ωB97M-V/SMD//B3LYP-D4 with no outer waters predicts that the aqueous conversion of [Zn(H3SiO4)(OH)(H2O)4] (octahedral, singlet, ligand bound by 1 O, protonated at O ×3) to [Zn(H3SiO4)(OH)(H2O)3] (trigonal bipyramidal, singlet, ligand bound by 1 O, protonated at O ×3) (balanced by liquid water; ligand, in any protonation state: silicate) (remark: not checked against measurements) has a standard Gibbs free energy change at 25 °C of -1.9 kJ/mol.
rev-vdW-DF2//r2SCAN+rVV10 gives the reaction Al(OCH3)3* → Al vacancy + Al(OCH3)3(g) at a top Al atom (originally bonded to 3 F and 3 O) on fluorinated α-Al2O3(0001) with 10.2 F/nm² (in a rebuilt form of the surface, 1.37 nm² cell) (remark: not checked against measurements; the starting site has a lower form; the surface has many rebuilt forms, and lower ones may exist) an E_des of the etch product of 6.14 eV.
r²SCAN predicts that a Ga atom (bonded to 4 O; 3.32 Å from the defect) at interstitial H (charge -1; as H on metal; nearest metals In at 1.9 Å, In at 2.0 Å, Ga at 3.2 Å, Ga at 3.3 Å and In at 3.3 Å) in a-In–Ga–Zn–O with cation ratio In:Ga:Zn = 2:1:1 (remark: such values missed their lab check; a learned potential made the glass; usually not the lowest form at this charge) has a ⁷¹Ga C_Q of -8.1 MHz and an EFG asymmetry parameter η of 0.58.
rev-vdW-DF2 predicts that the reaction Ir(hfac)(CO)2* → Ir(CO)2* + hfac* on Ir(211) (hfac: hexafluoroacetylacetonate) (remark: this method puts whole depositions too far uphill) has a reaction energy for separately adsorbed reactants and products of -0.79 eV.
PBEsol ΔSCF on r2SCAN geometries predicts that N on O's site next to a vacancy of O in HfZrO4 (space group Pc) (polar orthorhombic phase, Hf and Zr in alternate (001) planes, charge +3, on the O site with 2 Hf at 2.04 to 2.14 Å and 1 Zr at 2.17 Å and the O site with 2 Zr at 2.03 to 2.16 Å and 1 Hf at 2.13 Å, atom: Hf with 5 O at 2.05 to 2.10 Å and 1 N at 2.17 Å, 2.2 Å from the defect) (remark: such values missed their lab check, which had only other elements; the frozen core may make Hf's shifts 10 to 20% too large) has a ΔBE(Hf 4f) vs. defect-free bulk of 0.27 eV.
r2SCAN+rVV10 gives initially bare anatase TiO2(101), after adsorbing 5.2 HF per nm² (1.16 nm² cell) a number of cleaved back bonds in the supercell of 0.0.
r2SCAN-D4//ωB97X-D3(BJ) gives the gas-phase dissociation SbH2(OiPr) → SbH2 + OiPr (remark: not checked against measurements) a bond strength (BDE, 0 K) of 2.56 eV.
transition-state theory on HSE06-D3(BJ)//r2SCAN+rVV10 gives the reaction O-GaMe2* + H2O → O-GaMe(OH)* + CH4 (co-reactant's ligand exchange; following O-H* + GaMe3 → O-GaMe2* + CH4; the grafted Ga is bonded to one O and one OH of the surface) on hydroxylated ZnO (wurtzite) (0001), 5.6 bridging OH/nm^2 (1.08 nm² cell) (remark: r2SCAN+rVV10 missed its lab check on barriers; the barrier may be largely the molecule's release from another site; the polar slab has an unscreened field) a decadic logarithm of the rate per available site in 1/s, from the gas phase over the barrier, at 1 Torr and 300 °C of 0.5, a decadic logarithm of the rate per available site in 1/s, from the gas phase over the barrier, at 1 Torr and 400 °C of 0.6, a log10 of the rate coefficient in s⁻¹ for crossing the barrier out of the adsorbed state at 100 °C of -4.0, a log10 of the rate coefficient in s⁻¹ for crossing the barrier out of the adsorbed state at 200 °C of -0.4, a log10 of the rate coefficient in s⁻¹ for crossing the barrier out of the adsorbed state at 300 °C of 1.9 and a log10 of the rate coefficient in s⁻¹ for crossing the barrier out of the adsorbed state at 400 °C of 3.6.
LAK on r2SCAN geometries predicts that an O atom (bonded to 3 In and 1 Zn; 3.36 Å from the defect) at an O vacancy (charge +2; the missing O was bonded to 3 In and 1 Zn; nearest metals Zn at 1.9 Å, In at 2.1 Å, In at 2.4 Å, In at 2.9 Å and In at 3.3 Å) in amorphous In-Zn mixed oxide with a molar In-to-Zn ratio of 2:1 (remark: such values missed their lab check; a learned potential made the glass; includes a lasting rearrangement of the glass) has a NQCC C_Q for ¹⁷O of 2.34 MHz.
GGA-PBEsol predicts that Zn→Al substitution (Zn in place of Al) at the Σ3 (112)[1-10] symmetric tilt GB in CsCl-structure NiAl (one solute atom per 0.80 nm²) (remark: not checked against measurements) has a lowest segregation energy, referenced to a substitutional site in bulk NiAl (negative values favour segregation) of -0.19 eV.
LAK ΔSCF on r2SCAN geometries predicts that a Zn atom (neighbours O at 1.88, 1.89, 1.96 and 2.26 Å; nearest metal Ga at 2.83 Å; 3.77 Å from the defect) at interstitial H (charge +1; as a hydroxyl; nearest metals Ga at 2.2 Å, Zn at 2.3 Å, Zn at 2.4 Å, In at 3.1 Å and Ga at 3.1 Å) in low-density non-crystalline InGaZnO4 (mass density 4.75 g/cm³) (remark: not checked against measurements; a learned potential made the glass; includes a lasting rearrangement of the glass; without the cell's charged background, about 0.2 eV higher per unit of positive charge) has a Zn 2p binding energy relative to the average for zinc in the defect-free film of 0.40 eV.
ωB97M-V/SMD//B3LYP-D4 with no outer waters gives the aqueous ligand substitution [Si(OH)4] + C2H5NO2 → [Si(C2H4NO2)(OH)3] + H2O (ligand, in any protonation state: glycinate) (remark: not checked against measurements, and ωB97M-V/SMD's mean absolute error on binding constants is 8.1 log units) a log K value for the reaction at 25 °C of -4.8 and a ΔrG⦵(25 °C) of 27.5 kJ/mol.
GGA-PBEsol predicts that (Be, O)-codoped rock-salt Al0.67Sc0.33N with 2.08% of the cations replaced by Be and 2.08% of the anions by O (stress-free, one quasi-random Al31Sc16BeN47O cell) (remark: not checked against measurements) has an a-axis lattice parameter of 4.209 Å.
RPBE predicts that the (114)[1-10] symmetric tilt grain boundary in β-Sn (remark: not checked against measurements; a lower structure may exist; may depend on the cell's size) has an interfacial work of separation of 0.42 J/m2.
r2SCAN + Landauer transport predicts that an C atom in an interstitial site of the asymmetric 64° (8 -9 1 12)/(3 2 -5 -18) GB in hcp Ru (site ranked 55 of 106 from the most stable by a learned potential, 0.8 solute atoms per nm²) (remark: this method missed its lab check on pure metals' clean boundaries) has an additional specific resistance due to the solute of 0.020 fΩ m², an area-normalized resistance of 0.712 fΩ m², an average electron reflection coefficient, incident from the (8 -9 1 12) grain of 54.2 %, an average electron reflection coefficient, incident from the (3 2 -5 -18) grain of 56.0 % and a Landauer conductance per unit area of 0.7748 ×10¹⁵ S/m².
optB88-vdW//rev-vdW-DF2 gives the NbSi2(10-12) surface (space group P6422) (outer planes as cut: Si/NbSi/Nb/NbSi at depths of 0.0/0.4/0.8/1.3 Å) (remark: not checked against measurements) a surface energy σ (at mid-range chemical potentials) of 2.50 J/m2.